[DFT (r2SCAN)] RhTi3W2 [P4/mmm]: computed E_gap = 0.00 eV
[DFT (r2SCAN)] S3Se3Sn2Ta [P3m1], neutral tantalum monovacancy (VTa), 36-atom supercell, referenced to the pure elements (remark: doubtful: it includes the strain energy of another functional's geometry): formation energy E_f = 3.07 eV
[N12] ordered Mo0.5W0.5O3 [P1] (remark: doubtful): heat of formation = -2.00 eV atom⁻¹
[AM05] W [Im-3m]: DOS near EF (about ±0.4 eV) = 0.490 states/eV per atom
[DFT (r2SCAN)] As4SSc5 [I4/m], substitutional phosphorus on the arsenic site (PAs), substitution level 1/16: lattice constant a = 8.567 angstrom, lattice constant c = 5.417 angstrom, doped-site bond distance d_avg, averaged over the 6 nearest neighbours = 2.667 angstrom, ΔV/V (per-atom volumes) = -0.420 %
[r2SCAN+D3(BJ)] SnSi3C2Ge2 [P3m1]: DOS near EF (about ±0.4 eV) = 0.099 states/eV per atom
[HISS] BiMnSe3 [P21/m], (010) facet, t_film = 3.6 Å: highest spin moment of any atom = 4.071 μ_B
[DFT (LDA)] In2MgSc3, slab cut parallel to the (110) plane, ≈8-Å-thick layer: DOS near EF (about ±0.2 eV) = 1.386 states/eV per atom
[mBEEF] alpha-V2O5 [Pmmn], P substituting for O (2-fold site), 5% P: net magnetic moment of the simulation cell (spin only) = 3 μ_B, highest spin moment of any atom = 0.727 μ_B
[hybrid DFT (HSE06)] AgAsCu2S4 [C2]: computed E_gap = 0.93 eV
[DFT (r2SCAN)] Si4Sr5 [C2/m], (010) facet, t_film = 9.6 Å: mean NN distance = 2.838 angstrom, slab thickness between the outermost nuclei = 7.802 angstrom, minimum interatomic distance = 2.365 angstrom
[DFT-PBEsol] Co2NiV [R-3m], (0001) facet, t_film = 17.9 Å (remark: doubtful): specific surface energy = 3.15 J/m²